- C2H8CdI2N4Se2 (P21/c): PBEsol+D3(BJ) (remark: doubtful: it includes the strain energy of another functional's geometry) formation energy from the elements -0.37 eV/atom
- bixbyite-type Fe2O3: OFR2 formation energy from the elements -1.24 eV/atom; vs expt.: Fe2O3 (R-3c): formation enthalpy = -824.2 kJ/mol
- Ir3Co4 (R3m): PBEsol formation energy from the elements 0.08 eV/atom
- Pb3In2O6 (I4/mmm): AM05 (remark: doubtful: it includes the strain energy of another functional's geometry) formation energy from the elements -1.10 eV/atom